Al(iPr-amd)(CH3)2 adsorbed on Cu(111), iPr-amd: N,N'-diisopropylacetamidinate | detailed balance with unit sticking on rev-vdW-DF2 (remark: this method missed its lab check on binding energies) | log10(kd/s⁻¹) for desorption at 200 °C: 8.9 | log10(kd/s⁻¹) for desorption at 300 °C: 10.6 | log10(kd/s⁻¹) for desorption at 400 °C: 11.7
Si-terminated bare CoSi2(111) surface (outermost trilayer Si-Co-Si), surface Si atom (bonded to 3 Co and 3 Si, and to O of the adsorbate; 0.1 Å below the adsorbate-free surface's top heavy atom) beside intact adsorbed iPrOH, surface coverage 0.91 nm⁻² | r2SCAN ΔSCF on r2SCAN+rVV10 geometries (remark: its lab check passed, but had no case like this) | Si 2p3/2 core-level binding energy relative to EF (calibrated against one experimental peak): 99.67 eV | Si 2p3/2 relative binding energy (substrate line set to zero): 0.29 eV | initial-state part of BE(Si 2p3/2) − BE(substrate Si 2p3/2): 0.31 eV | screening component of the substrate-referenced silicon 2p3/2 binding-energy shift: -0.02 eV
a-Si3N4 slab terminated by NH2 (4.3 nm⁻²) and NH (4.3 nm⁻²), reaction N-H* + HfCp2Me2 → N-Hf(C5H5)Me2* + CpH (HfCp2Me2 = bis(cyclopentadienyl)dimethylhafnium), 1.16 nm² supercell | optB88-vdW//r2SCAN+rVV10 (remark: not checked against measurements; its edge-sharing tetrahedra may be unusually reactive; one patch of a glass that a learned potential made; the slab has a lower form) | energy change of reaction from isolated reactants to adsorbed products: -0.15 eV | overall energy change of reaction from isolated reactants to isolated products: 0.24 eV | gaseous product desorption energy: 0.39 eV
Al3V (#139), substitutional Cl on the Al site, 2b sublattice of Al, Strukturbericht D0_22 | r2SCAN meta-GGA (remark: it's magnetic in only some functionals) | relaxation volume in a 256-site supercell: 8.7 Å³ | shortest defect–V distance: 2.44 angstrom | off-centre displacement of the Cl defect atom from its site: 0.42 angstrom